Computed values

bare ruthenium(0001), reaction Ru(tmm)(CO)3 → Ru(tmm)(CO)2* + CO* (Ru(tmm)(CO)3 = tricarbonyl(trimethylenemethane)ruthenium) at a full inhibitor layer of (dimethylamino)dimethyl(octyl)silane (bound by SiMe2(nOct)(NMe2) → SiC12H28N* + ½ H2; 1.9 per nm²), less one molecule per cell,, 1.57 nm² cell by r2SCAN+rVV10 (remark: not checked against measurements; from a constrained structure, not a true saddle; the reference layer relaxed to a lower form; the top may be a constrained point on the way into the layer) => transition-state energy (relative to the separated reactants) -0.41 eV, shift of the transition-state energy by the inhibitor (inhibited less uninhibited surface, each at its best site) 3.52 eV
bare tungsten(110), reaction C7H18NSi* → CH2* + C6H16NSi* at a full inhibitor layer of (diethylamino)trimethylsilane (bound by SiMe3(NEt2) → SiC7H18N* + ½ H2; 2.0 per nm²), 1.48 nm² cell by r2SCAN+rVV10 => Si-C distance at the transition state (a bond that the reaction breaks) 2.04 Å, lower bound on the transition state's imaginary frequency 61 cm-1, zero-point correction to the activation barrier -0.02 eV
pristine (100) surface of TiN, reaction 2 CH3SO3* → C2H6SO3* + SO3* at a full inhibitor layer of methanesulfonic acid (bound by MeSO3H → CH3SO3* + ½ H2; 5.6 per nm²), 1.78 nm² cell by r2SCAN+rVV10 => S-C distance at the transition state (a bond that the reaction breaks) 2.67 Å, lower bound on the transition state's imaginary frequency 482 cm-1
aminated monoclinic HfO2(001), with 3.8 bridging NH2 and 3.8 bridging OH per nm², reaction [C6H6N]* + MoO2Cl2 → Cl* + [C6H6N]MoO2Cl at a full inhibitor layer of aniline (bound by aniline + NH2* → C6H6N* + NH3; 3.8 per nm²), 1.06 nm² cell, gas at 10 Pa by transition-state theory on r2SCAN+rVV10 (remark: not checked against measurements; an unconfirmed saddle; the slab has a lower form; with estimated vibrations) => log10 of the net rate per site in s⁻¹, ignoring competing reactions (250 °C) -5.5, log10 of the net rate per site in s⁻¹, ignoring competing reactions (400 °C) -4.4, log10 of the net rate per site in s⁻¹, ignoring competing reactions (550 °C) -3.7
bare copper(111), bis(ethylbenzene)molybdenum adsorbed, 1.48 nm² cell by r2SCAN+rVV10 (remark: a structure isn't fully relaxed; crowded by its periodic images; the adsorbed molecule is an ion) => molecular adsorption energy (negative if bound) -1.61 eV
OH-terminated amorphous SiO2 (4.1 OH nm⁻²), reaction O-[C10H23Si]* + HfCp(NMe2)3 → O-Hf(C5H5)(NMe2)2* + [C10H23Si]NMe2 (HfCp(NMe2)3 = (cyclopentadienyl)tris(dimethylamido)hafnium) at a full inhibitor layer of (dimethylamino)dimethyl(octyl)silane (bound by SiMe2(nOct)(NMe2) + H* → SiC10H23* + C2H7N; 2.8 per nm²), 1.45 nm² cell, gas at 10 Pa by transition-state theory on rev-vdW-DF2//r2SCAN+rVV10 (remark: not checked against measurements; a higher saddle may lie on the way; a spectator ligand has slipped on or left its metal; an unconfirmed saddle; one patch of a glass that a learned potential made; the separated products may be too high; the slab has a lower form; with estimated vibrations) => log10 of the net rate per site in s⁻¹, ignoring competing reactions (150 °C) -41.4, log10 of the net rate per site in s⁻¹, ignoring competing reactions (250 °C) -34.4, log10 of the net rate per site in s⁻¹, ignoring competing reactions (350 °C) -29.7
a-Si3N4 surface bearing 4.3 NH2 groups and 4.3 NH groups per nm², reaction N-H* + MoO2Cl2 → N-MoO2Cl* + HCl at a full inhibitor layer of octylphosphonic acid (bound by OctPO3H2 + NH2* → PC8H18O3* + NH3; 4.3 per nm²), 1.16 nm² cell, gas at 10 Pa by transition-state theory on optB88-vdW//r2SCAN+rVV10 (remark: not checked against measurements; from a constrained structure, not a true saddle; its edge-sharing tetrahedra may be unusually reactive; one patch of a glass that a learned potential made; other bonds change too; the slab has a lower form; the true top may be higher; with estimated vibrations) => Arrhenius activation energy of the reaction from the adsorbed state (400 °C) 1.95 eV, log10 of the rate constant of the reaction from the adsorbed state in s⁻¹ (400 °C) -2.2, log10 of the reaction probability per collision (400 °C) -16.2